Calculated properties

| compound | symmetry | case | method | remark | result |
|---|---|---|---|---|---|
| monoclinic Se₂S | C2 | Va_{Se} | r2SCAN+rVV10 with HSE06 band edges | From another starting structure this defect rearranged the whole cell, so a lower form exists, its energies are upper limits, and its levels may be wrong | no. of unpaired e⁻ (charge +1) 1; no. of unpaired e⁻ (charge 0) 0.00; no. of unpaired e⁻ (charge -1) 1; no. of unpaired e⁻ (charge -2) 0.00 |
| Ba3CoRu2O9 | Cmcm | (110) surface, ending in half a plane of Ba2Co2 over O, from the bulk band edges | r2SCAN+U | - | ionization energy 4.10 eV |